Simulation summary

compound, space group, theory, remark, result, observed
chalcopyrite zinc silicon diphosphide, -, HSE06 hybrid DFT, -, calculated lowest direct bandgap 2.00 eV; D_calc 3.38 g/cm³; energy relative to the most stable decomposition products -146 meV atom⁻¹, "smallest direct gap 2.96 eV (300 K, electroreflectance), density 3.35 g/cm³ (chalcopyrite, pycnometric)"
tetragonal BeAs2O6, "P42/mnm, no. 136", HSE06 hybrid DFT, -, calculated lowest direct bandgap 3.52 eV; calculated Eg^SOC 3.52 eV, -
trigonal germanium(IV) oxide, "P-31m, no. 162", HSE06 hybrid DFT, -, calculated lowest direct bandgap 3.21 eV; D_calc 6.37 g/cm³; energy relative to the most stable decomposition products 128 meV atom⁻¹, "GeO2 (rutile, P42/mnm): band gap 4.68 eV; GeO2 (tetragonal, P42/mnm): density 6.239 g/cm³ (298 K)"
KTlBaZn2Si2Te8, P222, HSE06 hybrid DFT, -, calculated lowest direct bandgap 1.85 eV; calculated Eg^SOC 1.62 eV; D_calc 5.26 g/cm³; energy relative to the most stable decomposition products 9 meV atom⁻¹, -
monoclinic strontium tellurite, "P21/c, no. 14", r2SCANh, -, calculated lowest direct bandgap 4.70 eV; D_calc 5.13 g/cm³; energy relative to the most stable decomposition products 31 meV atom⁻¹, SrTeO3 (phase not stated): density 4.82 g/cm³
rhombohedral CeCmO4, "R-3m, no. 166", HSE06 hybrid DFT, -, calculated lowest direct bandgap 0.53 eV, -
Ba2SbF7, P21/c, HSE06 hybrid DFT, -, calculated lowest direct bandgap 5.81 eV, -
hexagonal KLiSn2Te3, "P63/mmc, no. 194", r2SCANh, -, calculated lowest direct bandgap 1.66 eV; calculated Eg^SOC 1.30 eV; D_calc 4.82 g/cm³; energy relative to the most stable decomposition products 51 meV atom⁻¹, -
rhombohedral ordered Sn0.5Ge0.5Se, "R3m, no. 160", HSE06 hybrid DFT, -, calculated lowest direct bandgap 0.56 eV, -
Mg2Ge3O8, C2/m, HSE06 hybrid DFT, -, calculated lowest direct bandgap 5.60 eV; calculated Eg^SOC 5.32 eV, -
CrTiNbO6, P-421m, r2SCAN+U, -, calculated lowest direct bandgap 2.24 eV; calculated Eg^SOC 2.09 eV, -
Fe2Pt2O7, P-1, r2SCAN+U, -, calculated lowest direct bandgap 1.26 eV, -
rhombohedral VFe5AlSi3, "R3m, no. 160", r2SCAN meta-GGA, -, calculated lowest direct bandgap 0.62 eV, -
hexagonal NaBC, "P63/mmc, no. 194", r2SCAN+rVV10, -, calculated lowest direct bandgap 1.35 eV, -
orthorhombic KSnBi, "Imm2, no. 44", r2SCAN meta-GGA, -, calculated lowest direct bandgap 0.38 eV, -
triclinic HfB2O5, "P1, no. 1", HSE06 hybrid DFT, -, calculated lowest direct bandgap 6.43 eV; calculated Eg^SOC 6.34 eV, -
Cs2Er2WO4(AsO4)2, P212121, PBE0, 4f levels left out, calculated lowest direct bandgap 6.81 eV, -
hexagonal cadmium monosulfide, "P63/mmc, no. 194", HSE06 hybrid DFT, -, calculated lowest direct bandgap 2.35 eV, "CdS (wurtzite, P63mc): band gap 2.45 eV (direct)"
SnGeSeS, R3m, HSE06+D3, -, calculated lowest direct bandgap 0.48 eV; D_calc 5.22 g/cm³; energy relative to the most stable decomposition products 86 meV atom⁻¹, -
orthorhombic NaTiOF3, "Ama2, no. 40", r2SCANh, -, calculated lowest direct bandgap 4.97 eV; D_calc 3.01 g/cm³; energy relative to the most stable decomposition products 57 meV atom⁻¹, -
orthorhombic Sn4GePI, "Fdd2, no. 43", r2SCANh, -, calculated lowest direct bandgap 1.10 eV; D_calc 5.55 g/cm³; energy relative to the most stable decomposition products 104 meV atom⁻¹, -
cubic Ag3PSe4, "P-43m, no. 215", HSE06 hybrid DFT, -, calculated lowest direct bandgap 1.02 eV; D_calc 5.42 g/cm³; energy relative to the most stable decomposition products 58 meV atom⁻¹, -
tetragonal CoTaO4, "P-421m, no. 113", HSE06 hybrid DFT, -, calculated lowest direct bandgap 3.55 eV, -
orthorhombic SrDy2O4, "Pnma, no. 62", r2SCAN meta-GGA, 4f levels left out, calculated lowest direct bandgap 4.23 eV, -